| Crystal | Case | Method | Remark | Result |
|---|---|---|---|---|
| solid B3N3H12 (SMILES [BH2-]1[NH2+][BH2-][NH2+][BH2-][NH2+]1) | molecular crystal, space group Pbcm, 4 formula units per primitive cell | rev-vdW-DF2 | this method missed its lab check on differences between like compounds; melting and decomposition are ignored; this functional's sublimation energies depend on the pseudopotentials | log10(p_vap/Pa) at 25 °C -6.0; log10(p_vap/Pa) at 175 °C 0.9; log10(p_vap/Pa) at 225 °C 2.3; log10(p_vap/Pa) at 275 °C 3.4; subl. temp. (VP = 1 mmHg) 491 K |
| a-Si3N4 surface model with 4.3 NH2 sites and 4.3 NH sites per nm² | etch step (*N)3Si(NH2) + HF(g) + HF(g) → (*N)3SiF + HF(g) + NH3(g) (HF replacing NH2, with a second HF as the proton's relay), four-coordinate Si site, Si-N = 1.72/1.75/1.77/1.77 Å in the initial state, 1.72 Å bond dissociates, 1.16 nm² periodic cell | HSE06-D3(BJ)//r2SCAN+rVV10 | its edge-sharing tetrahedra may be unusually reactive; one patch of a glass that a learned potential made; one site of one small amorphous model; the surface is metastable, as it has a lower form | calculated E_LUMO − E_HOMO of the reacted thin slab (surface states counted, any gas product removed) 4.51 eV; E_HOMO − E_vac of the slab (after the step, any gaseous product desorbed) -5.37 eV; E_LUMO − E_vac of the slab (after the step, any gaseous product desorbed) -0.86 eV |